DFT results

Crystal & Space group & Functional & Lattice parameter along the a axis [Å] & Cell parameter along the b axis [Å] & c-axis lattice parameter [Å] & Theoretical density [g/cm³] & Average nearest-neighbor distance [Å] & Closest atom–atom distance [Å] \\
\hline
Sr2Sn2Bi & Cmmm & r²SCAN & 4.550 & 16.01 & 4.639 & 6.111 & 3.153 & 2.855 \\